Computed values

1. VW in I4_1/amd, (001) plane strained biaxially by -1.5%: PET-MAD-S 1.6 (machine-learned potential) E(ε) − E(0) 6.895 meV atom⁻¹, average in-plane normal stress (+ tensile, − compressive) -5.100 GPa
2. Ga3PAs2 in P3m1: GW (G0W0@LDA) calculated Eg^dir 1.239 eV
3. Ba2SnTiO6 in P4mm: HSE03 calculated bandgap 3.79 eV
4. aluminium orthophosphate (AlPO4) in P2_1: SevenNet-0 (machine-learned potential) energy per atom referenced to the P3221 structure -5.78 meV atom⁻¹